DFT results

r2SCAN + SOC run on orthorhombic Sr₁₀Al₄Si₆O (Immm, #71), crystal structure from r²SCAN, cell edges a, b, c in order of increasing length finished: areal ballistic conductance for transport normal to the (001) plane = 0.0158 ×10¹⁵ S/m², areal ballistic conductance for transport normal to the (100) plane = 0.128 ×10¹⁵ S/m², areal ballistic conductance for transport normal to the (010) plane = 0.0128 ×10¹⁵ S/m², areal ballistic conductance for transport normal to the (110) plane = 0.120 ×10¹⁵ S/m², areal ballistic conductance for transport normal to the (101) plane = 0.124 ×10¹⁵ S/m², areal ballistic conductance for transport normal to the (011) plane = 0.0149 ×10¹⁵ S/m²
ωB97M-V//ωB97X-D3(BJ) run on reaction AsCl₂Br⁺(g) → AsCl₂(g) + Br⁺(g) (remark: not checked against measurements) finished: dissociation energy (T = 0 K) = 4.06 eV
r²SCAN run on orthorhombic Ru₂Si (Pnma, #62), Si antisite on the Ru site (SiRu), Ru 4c site with nearest-neighbor Si at 2.44 Å finished: Ω_rel (supercell size: 192 sites) = 0.9 Å³, shortest defect–Si distance = 2.51 Å, off-center displacement of the Si defect atom = 0.26 Å, Bader net charge of the silicon atom forming the defect = 0.27 e
r2SCAN+rVV10 run on free-standing (001) slab of monoclinic (P21/c) Hf₀.₅Zr₀.₅O₂ with 8 cation layers, alternating Hf and Zr planes, 2 O per surface per 27 Å² cell replaced by 2 F each (remark: not checked against measurements) finished: avg. cation Bader charge, cation layer no. 1 from higher-vacuum-level surface = 2.76 e, avg. cation Bader charge, cation layer no. 2 from higher-vacuum-level surface = 2.66 e, avg. cation Bader charge, cation layer no. 3 from higher-vacuum-level surface = 2.66 e, avg. cation Bader charge, cation layer no. 4 from higher-vacuum-level surface = 2.66 e, avg. cation Bader charge, cation layer no. 5 from higher-vacuum-level surface = 2.66 e, avg. cation Bader charge, cation layer no. 6 from higher-vacuum-level surface = 2.66 e